1. AlAu3Ba2Ga4 [P-4m2]: r²SCAN field gradient Vzz (Ba) 4.23 ×10²¹ V/m², field gradient's asymmetry (Ba) 0.24, quadrupole coupling size (Ba) 24.2 MHz, highest NQR line (Ba) 12.2 MHz, field gradient Vzz (Al) -1.78 ×10²¹ V/m², field gradient's asymmetry (Al) 0.00
2. Br4CuK2Tl [Cmcm]: r²SCAN+rVV10 field gradient Vzz (Cu) -0.99 ×10²¹ V/m², field gradient's asymmetry (Cu) 0.20, quadrupole coupling size (Cu) 5.28 MHz, highest NQR line (Cu) 2.66 MHz
3. Ag2InMg [P4/mmm]: r²SCAN field gradient Vzz (Mg) 0.47 ×10²¹ V/m², field gradient's asymmetry (Mg) 0.00, quadrupole coupling size (Mg) 2.26 MHz, highest NQR line (Mg) 0.677 MHz, field gradient Vzz (Ag) -2.84 ×10²¹ V/m², field gradient's asymmetry (Ag) 0.00
4. AsC2InTi4 [P-6m2]: r²SCAN field gradient Vzz (As) -11.1 ×10²¹ V/m², field gradient's asymmetry (As) 0.00, quadrupole coupling size (As) 83.6 MHz, highest NQR line (As) 41.8 MHz